Calculated properties

Task: estimate the r2SCAN result for Nb2FeNaO6 [No. 137] (wavelength: 633, thickness: 10).
Answer: lowest of the three principal plasma energies 2.47 eV, ratio of the two largest principal plasma energies (smaller/larger) 0.98, transparency bandwidth above the lowest plasmon energy 0.00 eV, spectral reflectance at 633 nm 6 %, −ε1/ε2 at 633 nm 0.00 and lightness L* 36